ordered Ta0.8Nb0.2N (P-6m2, hexagonal) was studied in SevenNet-l3i5 (machine-learned potential), where its wavenumber of the lowest-lying optical phonon at the Brillouin zone centre (negative if imaginary) equals 74.57 cm^-1.
ordered Ba2Sn0.5Ge0.5Se0.5S3.5 (P1, triclinic) was studied in r²SCAN, where its formation energy from the elements equals -1.69 eV/atom.
Au (R-3m, rhombohedral) was studied in HSE (remark: doubtful: it includes the strain energy of another functional's geometry), where its energy relative to fcc equals 19.00 meV/atom.
tin zirconium selenide (Sn2ZrSe6) (R-3, rhombohedral) (biaxially strained by -3.6% in the (0001) plane) was studied in r²SCAN, where its calculated lowest direct bandgap equals 0.947 eV.
Within PET-MAD-S 1.6 (machine-learned potential), Li2SrCaAs2 (P-3m1) is found to have an elastic tensor component C44 of 36.93 GPa, a ν_VRH of 0.175, a longitudinal sound velocity v_l (polycrystalline) of 5.045 km/s, an aggregate shear-wave velocity V_S of 3.167 km/s and a Θ_D (elastic) of 369.5 K.
NaGaAsH (P3m1) was studied in PET-OMAD-S (machine-learned potential), where its cell volume per atom equals 18.5 Å³ per atom.
stannite-type CdCu2SiTe4 (-3% [100] uniaxial strain) was studied in HSE, where its cell volume per atom equals 28.1 Å³ per atom.
IrAl (P3m1) was studied in OFR2, where its density of states within about 0.2 eV of the Fermi energy equals 0.589 states/eV per atom.
vanadium selenide (VSe2) (R3m, rhombohedral) was studied in HSE06+D3(BJ), where its calculated band gap E_g equals 0.57 eV.
Within r²SCAN+SOC, vanadium hafnium niobium carbide (VHfNbC3) (P-3m1, trigonal) is found to have a density of states within about 0.4 eV of the Fermi energy of 0.357 states/eV per atom.
Within rev-vdW-DF2, hexagonal MoTe2 (+1% [11-20] uniaxial strain) is found to have a calculated band gap E_g of 0.63 eV. When unstrained MoTe2 (P63/mmc) is measured, the band gap is 1.0 eV (indirect, bulk).
Within HSE06+D3(BJ), ZrSn2S2Se4 (P3m1) is found to have a calculated lowest direct bandgap of 1.556 eV, a reciprocal of the direction-averaged inverse hole effective mass of 0.613 m₀, a G_H of 26.75 GPa, an isotropic Young's modulus in the Voigt–Reuss–Hill (VRH) scheme of 66.23 GPa, an elastic tensor component C11 of 131.2 GPa and an elastic tensor component C12 of 32.12 GPa.
CsCl-type AlRh (under uniaxial strain of +2% in the [110] direction, other dimensions fixed) was studied in r²SCAN, where its average nearest-neighbor distance equals 2.579 Å, its minimum distance from Rh to its nearest neighbors equals 2.579 Å and its maximum distance from Rh to its first-shell neighbors equals 2.613 Å.
Within r²SCAN-L, Al4NAs3 (Amm2) (+2% biaxial strain in the (010) plane) (remark: doubtful: the average over energy may be far from the value at the Fermi level itself, and can even change the other way) is found to have a density of states within about 0.2 eV of the Fermi energy of 0.100 states/eV per atom.
HfAuCu4 intermetallic (F-43m, cubic) was studied in HSE, where its wavenumber of the lowest-lying optical phonon at the Brillouin zone centre (negative if imaginary) equals 97.01 cm^-1.
lithium scandium tin oxide (LiScSn2O6) (R3, rhombohedral) (-2.4% [0001] uniaxial strain) was studied in N12, where its calculated lowest direct bandgap equals 3.115 eV.
Within HSE, La4CuIn3 intermetallic (Pmm2, orthorhombic) (+1% [010] uniaxial strain) is found to have a calculated band gap E_g of 0.00 eV.
sodium magnesium aluminum sulfide (NaMg2AlS4) (I-42m, tetragonal) (biaxially strained by -1.2% in the (100) plane) was studied in GGA-PBEsol, where its total (electronic + ionic) dielectric constant equals 6.9.
HfO8Si2Sn (Cmm2, orthorhombic) was studied in GGA-PBEsol, where its volumetric mass density equals 6.681 g/cm³, its average nearest-neighbor distance equals 1.835 Å, its a-axis lattice constant equals 6.313 Å, its unit-cell parameter b equals 6.368 Å, its c-axis length equals 5.952 Å and its average Hf-site bond length (6 nearest neighbors) equals 2.047 Å.
Ba3SrNb2O9 (P-3m1) (-1.5% biaxial strain in the (10-10) plane) was studied in r²SCAN, where its wavenumber of the lowest-lying optical phonon at the Brillouin zone centre (negative if imaginary) equals -103.1 cm^-1.
Within GGA-PBEsol, yttrium silver germanide (YAg3Ge) (P4mm, tetragonal) is found to have a formation energy from the elements of -0.26 eV/atom.
Within LAK, tantalum tungsten molybdenum arsenide (TaWMoAs3) (R3, rhombohedral) is found to have a formation energy from the elements of -0.15 eV/atom.
Within r²SCAN+rVV10, Tl2Pb2S3 (C2/m) (+1% biaxial strain in the (001) plane) is found to have a maximum distance from Tl to its first-shell neighbors of 3.268 Å and an out-of-plane strain normal to (001) of -0.858 %.
Within LDA, Bi2BrLaO4 (P4/mmm, tetragonal) is found to have a formation energy from the elements of -2.32 eV/atom.
Within AM05, ZrAsSe (C2/m) is found to have a density of states within about 0.4 eV of the Fermi energy of 0.212 states/eV per atom.
hafnium telluride (HfTe) (I4_1md, tetragonal) was studied in r²SCAN (remark: without LO-TO splitting), where its top zone-centre optical mode equals 181 cm^-1.
Within LDA, InAl4Sb4P (Cm) (remark: doubtful: it includes the strain energy of another functional's geometry) is found to have a formation energy from the elements of -0.19 eV/atom.
barium nickel lead oxide (BaNi2Pb2O7) (I4/mmm, tetragonal) was studied in MS0 (remark: not the ground state), where its net spin moment equals 0.11 μ_B/atom.
Within LDA, BeSeTeZn (Pmm2, orthorhombic) (under uniaxial strain of +3.6% in the [001] direction, other dimensions fixed) is found to have a calculated lowest direct bandgap of 1.221 eV.
BaCa2NbO9SrTa (P3m1, trigonal) was studied in r²SCAN, where its maximum phonon frequency at Γ (simulation cell) equals 880.1 cm^-1.
Pt5Ag4 intermetallic (I4/mmm, tetragonal) was studied in LAK, where its density of states within about 0.4 eV of the Fermi energy equals 0.613 states/eV per atom.
Within mTASK, LiLuOS (P4/nmm, tetragonal) (remark: doubtful) is found to have a reciprocal of the direction-averaged inverse hole effective mass of 0.756 m₀.